Simulation summary

With HSEsol, we obtain for Sr2NbO4 [I4/mmm] (+2% uniaxial strain along [110]) an atomic volume of 14.2 A^3/atom.